Calculated properties

BaCd₂Sb₂ [#164] by GGA-PBE => elastic stiffness coefficient c44 10.47 GPa